Calculated properties

crystal; case; method; remark; quadrupole coupling C_Q of ¹⁷O [MHz]
amorphous InGaZnO4 (cooled at 270 K/ps); "O atom (bonded to 1 In and 3 Zn; 3.21 Å from the defect) at an O vacancy holding one H (charge -1; as H on metal; the missing O was bonded to 2 In and 1 Ga; nearest metals Zn at 1.7 Å, In at 2.0 Å, In at 2.5 Å, Zn at 3.0 Å and Ga at 3.5 Å)"; LAK on r2SCAN geometries; "such values missed their lab check; a learned potential made the glass; it may ionize in a larger cell; metals trap two of the electrons, and in HSE06 such forms are almost never as stable as charge +1; the sign means little, as η is near 1"; 2.10